## tetragonal double perovskite Sr2CaWO6, substitutional niobium impurity at the tungsten site
r2SCAN with HSE06 band edges results
remark: The perfect crystal gains by a distortion that a defect or a carrier set off in another calculation, so it is probably unstable at 0 K, and these numbers are for the undistorted form
(+/0) charge transition level above the VBM: 1.27 eV
donor ionization energy (+/0): 3.26 eV
acceptor ionization energy (0/-): 1.43 eV
(0/-) charge transition level below the CBM: 3.10 eV

## InGaZnO4 in P2/m, W on In's site next to a vacancy of Ga, an ordered alloy
DFT-r2SCAN results
remark: W_In–v_Ga(0) can rearrange into a lower defect; W_In–v_Ga can rearrange into a lower defect
(+/0) charge transition level above the VBM: 0.28 eV
acceptor ionization energy (0/-): 2.14 eV

## alpha-Al2O3 in R-3c, C on O's site next to C on O's site
DFT-HSE06 results
remark: a level of C_O–C_O may be missing
(-/2-) charge transition level above the VBM: 5.30 eV
(-/2-) charge transition level below the CBM: 2.81 eV

## AgIn5S8 in F-43m, substitutional tin impurity at the indium site, Wyck. 16e, frac. coords [0.63, 0.63, 0.63]
DFT-HSE06 results
(+/0) charge transition level above the VBM: 0.94 eV
donor ionization energy (+/0): 0.01 eV

## diamond cubic Si in Fd-3m, C on Si's site next to interstitial Cr
DFT-HSE06 results
(+/0) charge transition level above the VBM: 0.60 eV
donor ionization energy (+/0): 0.54 eV

## argyrodite (Ag8GeS6), hydrogen interstitial
DFT-HSE06 results
(+/0) charge transition level above the VBM: 1.52 eV
donor ionization energy (+/0): 0.01 eV

## Zr(PO4)F in C2/c, interstitial H
DFT-HSE06 results
(+/-) charge transition level above the VBM: 4.40 eV
(+/-) charge transition level below the CBM: 1.73 eV

## SrAgP in P6_3/mmc, substitutional cadmium impurity at the silver site
r2SCAN with HSE06 band edges results
(+/0) charge transition level above the VBM: 0.76 eV
donor ionization energy (+/0): 0.13 eV